First-principles data

Cd2CsKP2 (space group P-3m1, #164) by HSE => calculated min. direct gap 1.09 eV, calculated E_g (with SOC) 1.07 eV
Ce2N5PSr (space group I4/mcm, #140) by HSE => calculated min. direct gap 1.63 eV, calculated E_g (with SOC) 1.44 eV